Calculated properties

r2SCAN run on CaRh5P2 (Immm) finished: density of states at the Fermi level = 0.46 per eV per atom
r2SCAN+rVV10 run on C19H10BrCl3O (P-1) finished: heat of formation = -0.03 eV per atom
r2SCAN run on B7Hf3Mn (Cmcm) finished: density of states at the Fermi level = 0.20 per eV per atom
r2SCAN run on CrIrNi (P21/m) finished: calculated E_gap with SO coupling = 0.00 eV
r2SCAN run on Ag2F8Ru (C2/m) finished: density of states at the Fermi level = 0.097 per eV per atom
r2SCAN run on Ga2SnTa5 (I4/mcm) finished: partial DOS of Ta 5d states at E_F per eV and Ta atom = 0.59, partial DOS of Ga 4s states at E_F per eV and Ga atom = 0.010, partial DOS of Ga 4p states at E_F per eV and Ga atom = 0.12, partial DOS of Sn 5s states at E_F per eV and Sn atom = 0.011, partial DOS of Sn 5p states at E_F per eV and Sn atom = 0.077
r2SCAN run on AgBa6Rh2 (P-31m) finished: electron population outside the atomic regions per formula unit = 0.06
r2SCAN + spin-orbit coupling run on CoLiSe2 (P-3m1) finished: r2SCAN gap with SOC = 0.53 eV